Simulation summary

1. ordered PtGeTe₀.₂₅S₀.₇₅ [R3]: r²SCAN+SOC formation enthalpy -0.56 eV per atom
2. Al4AsS3 [I4/mmm]: SevenNet-0 (machine-learned potential) formation enthalpy -0.39 eV per atom